Simulation summary

amorphous In-Ga-Zn oxide (In:Ga:Zn = 1:4:1), O atom (bonded to 3 Ga; 3.01 Å from the defect) at interstitial H (charge +1; as a hydroxyl; nearest metals Ga at 2.5 Å, Zn at 2.5 Å, In at 3.0 Å, Ga at 3.4 Å and In at 3.4 Å) by r2SCAN (remark: such values missed their lab check; a learned potential made the glass; the sign means little, as η is near 1) → ¹⁷O quadrupolar coupling constant C_Q 2.60 MHz, electric field gradient asymmetry parameter 0.94
a-InGaZnO4 at a low density of 5.53 g/cm³, O atom (bonded to 2 In and 1 Ga; 2.97 Å from the defect) at an O vacancy holding one H (charge +1; as H on metal; the missing O was bonded to 2 In and 1 Ga; nearest metals In at 2.1 Å, In at 2.2 Å, Ga at 2.9 Å, Zn at 3.8 Å and Zn at 4.1 Å) by r2SCAN (remark: such values missed their lab check; a learned potential made the glass) → ¹⁷O quadrupolar coupling constant C_Q 4.92 MHz, electric field gradient asymmetry parameter 0.42
a-InGaZnO (In:Ga:Zn = 3:1:2), O atom (bonded to 2 In and 2 Zn; 3.04 Å from the defect) at interstitial H (charge -1; as H on metal; nearest metals In at 1.8 Å, Zn at 1.8 Å, In at 2.8 Å, Zn at 2.8 Å and Zn at 3.0 Å) by LAK on r2SCAN geometries (remark: such values missed their lab check; a learned potential made the glass; usually not the lowest form at this charge; includes a lasting rearrangement of the glass) → ¹⁷O quadrupolar coupling constant C_Q -2.26 MHz
a-InGaZnO (In:Ga:Zn = 1:1:2), O atom (bonded to 2 In and 1 Zn; 2.97 Å from the defect) at an O vacancy holding one H (charge +1; as H on metal; the missing O was bonded to 2 In and 2 Zn; nearest metals Zn at 1.8 Å, In at 2.1 Å, In at 2.3 Å, Zn at 2.5 Å and In at 3.1 Å) by HSE06 on r2SCAN geometries (remark: such values missed their lab check; a learned potential made the glass) → ¹⁷O quadrupolar coupling constant C_Q 3.85 MHz